## monoclinic Cd3ZnSe4 (space group C2/m)
r2SCAN results
E_form: -0.60 eV atom⁻¹

## SrSiTaVO8 (space group P3)
HSE06 results
remark: doubtful: it includes the strain energy of another functional's geometry
E_form: -2.78 eV atom⁻¹

## orthorhombic Zr6FeZn5 (space group Immm)
PBEsol results
E_form: -0.27 eV atom⁻¹

## orthorhombic Mn5Zn (space group Cmmm)
PET-OMat-S (machine-learned potential) results
E_form: 0.06 eV atom⁻¹

## orthorhombic VRuFePt (space group Pmmm)
OFR2 results
remark: doubtful: it includes the strain energy of another functional's geometry
E_form: -0.27 eV atom⁻¹

## trigonal KTlBiH (space group P3m1)
LDA results
E_form: -0.17 eV atom⁻¹

## La4AlSbSe2 (space group P2/m)
AM05 results
remark: doubtful: it includes the strain energy of another functional's geometry
E_form: -1.29 eV atom⁻¹

## orthorhombic Sc2Hf2Pd9Pt3 (space group Fmm2)
r2SCAN results
E_form: -0.98 eV atom⁻¹

## ZrTaSi (space group I4/mmm)
r2SCAN results
E_form: -0.76 eV atom⁻¹

## triclinic Al3In3Se2S4 (space group P1)
PBEsol results
E_form: -0.74 eV atom⁻¹

## orthorhombic Zn2CdTe3 (space group Cmc21)
r2SCAN results
E_form: -0.56 eV atom⁻¹

## BaPb5ZrO8 (space group Immm)
AM05 results
remark: doubtful: it includes the strain energy of another functional's geometry
E_form: -1.70 eV atom⁻¹

## Au3Cu3Sn2 (space group Pmmm)
WC results
remark: doubtful: it includes the strain energy of another functional's geometry
E_form: 0.01 eV atom⁻¹

## rhombohedral CdMg3Se2Te2 (space group R3m)
r2SCAN results
E_form: -1.08 eV atom⁻¹

## tetragonal Ta2Nb3 (space group I4/mmm)
PET-OMat-S (machine-learned potential) results
E_form: 0.00 eV atom⁻¹

## rhombohedral In2Al5P6As (space group R3m)
WC results
remark: doubtful: it includes the strain energy of another functional's geometry
E_form: -0.45 eV atom⁻¹